DFT results

## transition state of the gas-phase ligand exchange Zr(N(CH3)2)4 + SiH2Cl2 → Zr(N(CH3)2)3Cl + SiH2ClN(CH3)2, step 2 of the 2-step singlet mechanism
ωB97X-D3(BJ) results
zirconium–nitrogen distance for the bond that the reaction cleaves: 2.29 Å
MBO of the Zr–N bond that breaks in the reaction: 0.42
silicon–chlorine distance for the bond that the reaction cleaves: 2.36 Å
MBO of the Si–Cl bond that breaks in the reaction: 0.60
Zr–Cl separation for the bond created by the reaction: 2.65 Å
Mayer bond order of the Zr–Cl bond formed in the reaction: 0.51